DFT results

Formula  System  Method  Remark  Initial-state O 1s binding-energy shift (relative to its element's mean in the defect-free film) [eV]  Initial-state O 1s binding-energy shift (relative to the same atom without the defect) [eV]
low-density a-InGaZnO4 (ρ = 4.75 g/cm³)  O atom (bonded to 3 In; 3.32 Å from the defect) at an O vacancy (charge 0; the missing O was bonded to 2 In and 1 Ga; nearest metals Ga at 1.9 Å, In at 1.9 Å, In at 2.4 Å, Zn at 3.3 Å and Zn at 3.4 Å)  r²SCAN  not checked against measurements; a learned potential made the glass; the structure isn't a minimum in HSE06; with the core hole its sign may differ  0.47  -0.07